## AgBZr (R3m)
DFT (r2SCAN) results
interband ε2 (3 eV): 9.0
interband ε2 (5 eV): 6.7

## YScCuAg (P4mm)
DFT (r2SCAN) results
interband ε2 (3 eV): 6.6
interband ε2 (5 eV): 7.0

## Ca2Pt3 (Cmce)
DFT (r2SCAN) results
interband ε2 (0.5 eV): 23
interband ε2 (0.75 eV): 25
interband ε2 (1 eV): 24
interband ε2 (1.25 eV): 24
interband ε2 (1.5 eV): 25
interband ε2 (2 eV): 14

## BaGePtSi2 (I4mm)
DFT (r2SCAN) results
interband ε2 (3 eV): 17
interband ε2 (5 eV): 7.7

## YNi6P4 (P-6m2)
DFT (r2SCAN) results
interband ε2 (0.5 eV): 89
interband ε2 (0.75 eV): 53
interband ε2 (1 eV): 32
interband ε2 (1.25 eV): 22
interband ε2 (1.5 eV): 15
interband ε2 (2 eV): 13

## AuRh2Ta (Pmmn)
DFT (r2SCAN) results
interband ε2 (0.5 eV): 47
interband ε2 (0.75 eV): 54
interband ε2 (1 eV): 46
interband ε2 (1.25 eV): 34
interband ε2 (1.5 eV): 30
interband ε2 (2 eV): 28

## Li2Mg8Ni (C2/m)
DFT (r2SCAN) results
interband ε2 (3 eV): 6.2
interband ε2 (5 eV): 1.2

## Au6CaIn (Amm2)
DFT (r2SCAN) results
interband ε2 (0.5 eV): 135
interband ε2 (0.75 eV): 70
interband ε2 (1 eV): 49
interband ε2 (1.25 eV): 26
interband ε2 (1.5 eV): 15
interband ε2 (2 eV): 8.4

## LaMg2GaSn (I4mm)
DFT (r2SCAN) results
interband ε2 (0.5 eV): 65
interband ε2 (0.75 eV): 26
interband ε2 (1 eV): 19
interband ε2 (1.25 eV): 24
interband ε2 (1.5 eV): 22
interband ε2 (2 eV): 18

## AgBa2CIr (P4/mmm)
DFT (r2SCAN) results
interband ε2 (3 eV): 5.8
interband ε2 (5 eV): 3.6

## Gd (Cmme)
DFT (r2SCAN) results
interband ε2 (0.5 eV): 51
interband ε2 (0.75 eV): 49
interband ε2 (1 eV): 37
interband ε2 (1.25 eV): 28
interband ε2 (1.5 eV): 20
interband ε2 (2 eV): 15

## Al3LaSc2 (P4/mmm)
DFT (r2SCAN) results
interband ε2 (0.5 eV): 18
interband ε2 (0.75 eV): 39
interband ε2 (1 eV): 37
interband ε2 (1.25 eV): 40
interband ε2 (1.5 eV): 37
interband ε2 (2 eV): 25

## Al3CoHf3Ni2 (P-62m)
DFT (r2SCAN) results
interband ε2 (3 eV): 18
interband ε2 (5 eV): 7.6

## BiS2Y4 (Cmcm)
r2SCAN+rVV10 results
interband ε2 (0.5 eV): 49
interband ε2 (0.75 eV): 48
interband ε2 (1 eV): 29
interband ε2 (1.25 eV): 18
interband ε2 (1.5 eV): 14
interband ε2 (2 eV): 11

## Ag2BaSbTe4 (I222)
r2SCAN+rVV10 results
interband ε2 (3 eV): 11
interband ε2 (5 eV): 7.8

## Al2Au2Ba (C2/c)
DFT (r2SCAN) results
interband ε2 (3 eV): 8.9
interband ε2 (5 eV): 5.7

## NbSiTe (P4/nmm)
r2SCAN+rVV10 results
interband ε2 (3 eV): 13
interband ε2 (5 eV): 10

## AlCrW2 (Immm)
DFT (r2SCAN) results
interband ε2 (3 eV): 26
interband ε2 (5 eV): 14

## RhTa8 (I4/mmm)
DFT (r2SCAN) results
interband ε2 (3 eV): 15
interband ε2 (5 eV): 13

## AlGa3Pd4Y2 (P-4m2)
DFT (r2SCAN) results
interband ε2 (3 eV): 7.4
interband ε2 (5 eV): 6.5

## MgIn3Sn3 (R-3)
DFT (r2SCAN) results
interband ε2 (0.5 eV): 293
interband ε2 (0.75 eV): 148
interband ε2 (1 eV): 86
interband ε2 (1.25 eV): 53
interband ε2 (1.5 eV): 39
interband ε2 (2 eV): 21

## Cu15Zn4Ge (P4/mmm)
DFT (r2SCAN) results
interband ε2 (0.5 eV): 78
interband ε2 (0.75 eV): 27
interband ε2 (1 eV): 14
interband ε2 (1.25 eV): 9.8
interband ε2 (1.5 eV): 6.4
interband ε2 (2 eV): 5.7

## AlNi4ZnZr2 (P-3m1)
DFT (r2SCAN) results
interband ε2 (3 eV): 14
interband ε2 (5 eV): 9.3

## AlCaGa2Pd4 (R-3m)
DFT (r2SCAN) results
interband ε2 (0.5 eV): 75
interband ε2 (0.75 eV): 29
interband ε2 (1 eV): 16
interband ε2 (1.25 eV): 13
interband ε2 (1.5 eV): 10
interband ε2 (2 eV): 9.8

## AgLaZn (C2/m)
DFT (r2SCAN) results
interband ε2 (3 eV): 7.0
interband ε2 (5 eV): 5.2

## GaPdZr6 (Pm-3)
DFT (r2SCAN) results
interband ε2 (0.5 eV): 75
interband ε2 (0.75 eV): 64
interband ε2 (1 eV): 53
interband ε2 (1.25 eV): 46
interband ε2 (1.5 eV): 43
interband ε2 (2 eV): 24

## Ba2Ir3PdSb4 (P-4m2)
DFT (r2SCAN) results
interband ε2 (3 eV): 7.2
interband ε2 (5 eV): 8.1

## Ge2In3RuY3 (P-62m)
DFT (r2SCAN) results
interband ε2 (3 eV): 22
interband ε2 (5 eV): 8.6

## In6La5Sc (Immm)
DFT (r2SCAN) results
interband ε2 (0.5 eV): 33
interband ε2 (0.75 eV): 46
interband ε2 (1 eV): 46
interband ε2 (1.25 eV): 38
interband ε2 (1.5 eV): 30
interband ε2 (2 eV): 23

## Cu4Ga6Sr (P-6m2)
DFT (r2SCAN) results
interband ε2 (3 eV): 13
interband ε2 (5 eV): 6.3

## PdPtTe3 (R-3m)
r2SCAN+rVV10 results
interband ε2 (3 eV): 9.1
interband ε2 (5 eV): 6.3

## CaCu4Ag (F-43m)
DFT (r2SCAN) results
interband ε2 (0.5 eV): 48
interband ε2 (0.75 eV): 48
interband ε2 (1 eV): 47
interband ε2 (1.25 eV): 28
interband ε2 (1.5 eV): 17
interband ε2 (2 eV): 12